With PBEsol, we obtain for GeMoSi<sub>3</sub>W (space group P4mm) a density of states N(E) averaged over approximately E<sub>F</sub> ± 0.2 eV of 0.119 states/eV per atom.
Calculations on C<sub>3</sub>GeSi<sub>4</sub> (space group P-43m) (ε_[111] = +0.5%, uniaxial) with PBEsol (remark: doubtful) yield a density of states N(E) averaged over approximately E<sub>F</sub> ± 0.2 eV of 0.115 states/eV per atom.
Calculations on Ti<sub>4</sub>TaN<sub>5</sub> (titanium tantalum nitride) (space group Immm) with PBEsol yield a density of states N(E) averaged over approximately E<sub>F</sub> ± 0.2 eV of 0.427 states/eV per atom.
Calculations on NbS<sub>3</sub>SeW (space group P3m1) (-2.4% (0001) biaxial strain) with optB88-vdW yield a density of states N(E) averaged over approximately E<sub>F</sub> ± 0.2 eV of 0.436 states/eV per atom.
With PBEsol, we obtain for Mg (space group Fm-3m) a density of states N(E) averaged over approximately E<sub>F</sub> ± 0.2 eV of 0.464 states/eV per atom, a modulus of rigidity (Hill average) of 15.85 GPa, a modulus of elasticity (Hill average) of 41.62 GPa, a relative energy vs. the R-3m polymorph of 13.27 meV per atom, a ν (Hill average) of 0.313 and an isotropic aggregate V<sub>P</sub> of 5.717 km/s. In the lab, Mg (P63/mmc) shows a longitudinal speed of sound of 5.77 km/s (drawn, annealed). In the lab, Mg (hcp, P63/mmc) shows a shear modulus of 17 GPa. In the lab, Mg (hexagonal, P63/mmc) shows a Young's modulus of 44.7 GPa (298 K). In the lab, Mg (phase not stated) shows a Poisson's ratio of 0.279 (80 K).
Calculations on Ta<sub>3</sub>TiVC<sub>5</sub> (tantalum titanium vanadium carbide) (space group I4mm) (ε_[001] = +0.75%, uniaxial) with PBE yield a density of states N(E) averaged over approximately E<sub>F</sub> ± 0.2 eV of 0.412 states/eV per atom, a strain energy of 1.107 meV per atom and a uniaxial stress (tension positive) of 4.441 GPa.
With rVV10, we obtain for HfTiN (hafnium titanium nitride) (space group Cmmm) (-1.5% (001) biaxial strain) a density of states N(E) averaged over approximately E<sub>F</sub> ± 0.2 eV of 0.452 states/eV per atom.
Calculations on GeSi (space group Iba2) with PBEsol yield a density of states N(E) averaged over approximately E<sub>F</sub> ± 0.2 eV of 0.201 states/eV per atom.
With PBEsol, we obtain for Pt<sub>3</sub>Cd<sub>3</sub>ZnSn intermetallic (space group Pmm2) a density of states N(E) averaged over approximately E<sub>F</sub> ± 0.2 eV of 0.348 states/eV per atom.
Calculations on BiRuSc<sub>2</sub>O<sub>6</sub> (bismuth ruthenium scandium oxide) (space group R3) (with the lattice vectors of BiRuFe<sub>2</sub>O<sub>6</sub>) with AM05 yield a density of states N(E) averaged over approximately E<sub>F</sub> ± 0.2 eV of 0.412 states/eV per atom, a spin polarization near the Fermi level of -85.03 % and a largest atomic spin magnetic moment of 0.734 μB.
Calculations on Ti4IrCu3 (space group P4/mmm) with RPBE yield a density of states N(E) averaged over approximately E<sub>F</sub> ± 0.2 eV of 1.245 states/eV per atom.
With r2SCAN, we obtain for IrPdSi<sub>2</sub> (iridium palladium silicide) (space group Pmc2<sub>1</sub>) a density of states N(E) averaged over approximately E<sub>F</sub> ± 0.2 eV of 0.200 states/eV per atom.
Calculations on ScMn2Sb2 (space group P-3m1) (+2.4% biaxial strain in the (0001) plane) with AM05 yield a density of states N(E) averaged over approximately E<sub>F</sub> ± 0.2 eV of 0.819 states/eV per atom and a largest atomic spin magnetic moment of 3.452 μB.
With PBEsol, we obtain for HfSnS4 (space group P-4m2) (at 3 GPa) a density of states N(E) averaged over approximately E<sub>F</sub> ± 0.2 eV of 0.104 states/eV per atom.
With r2SCAN, we obtain for CeAsP (space group P4/nmm) (remark: doubtful) a density of states N(E) averaged over approximately E<sub>F</sub> ± 0.2 eV of 0.450 states/eV per atom.
With LDA, we obtain for As<sub>2</sub>Cl<sub>2</sub>MoTa (space group Cm) (uniaxially strained by +2.4% along [001], zero transverse strain) a density of states N(E) averaged over approximately E<sub>F</sub> ± 0.2 eV of 0.490 states/eV per atom.
With PBE, we obtain for Ni2SiAl (space group P4/mmm) (on the lattice of Ni2GaAl) a density of states N(E) averaged over approximately E<sub>F</sub> ± 0.2 eV of 0.292 states/eV per atom, a Fermi velocity averaged over the Fermi surface of 7.677 10⁵ m/s and a largest atomic spin magnetic moment of 0.000 μB.
Calculations on Nb<sub>2</sub>W<sub>2</sub>Mo intermetallic (space group I4/mmm) with LDA (VWN) yield a density of states N(E) averaged over approximately E<sub>F</sub> ± 0.2 eV of 0.531 states/eV per atom.
Calculations on body-centered cubic elemental rubidium with LDA yield a density of states N(E) averaged over approximately E<sub>F</sub> ± 0.2 eV of 0.899 states/eV per atom and a Fermi velocity averaged over the Fermi surface of 7.005 10⁵ m/s.
Calculations on BaClMgP (space group P4/nmm) with PBE yield a density of states N(E) averaged over approximately E<sub>F</sub> ± 0.2 eV of 0.117 states/eV per atom.
With SCAN, we obtain for SrCaRu<sub>2</sub>O<sub>6</sub> (strontium calcium ruthenium oxide) (space group I-42m) a density of states N(E) averaged over approximately E<sub>F</sub> ± 0.2 eV of 0.624 states/eV per atom, a spin polarization near the Fermi level of -20.67 % and a largest atomic spin magnetic moment of 0.120 μB.
With WC, we obtain for Ag<sub>4</sub>InBi intermetallic (space group P-6m2) a density of states N(E) averaged over approximately E<sub>F</sub> ± 0.2 eV of 0.291 states/eV per atom.
With PBE+D3(BJ), we obtain for AsAuH<sub>4</sub> (space group Cmmm) (P = 4.5 GPa) (remark: doubtful: the k-mesh, or the interpolation on it, may be too coarse) a density of states N(E) averaged over approximately E<sub>F</sub> ± 0.2 eV of 0.149 states/eV per atom.
With TPSS, we obtain for Cu2IrGa (space group Fm-3m) (at 10 GPa) a density of states N(E) averaged over approximately E<sub>F</sub> ± 0.2 eV of 0.423 states/eV per atom and a Fermi velocity averaged over the Fermi surface of 7.141 10⁵ m/s.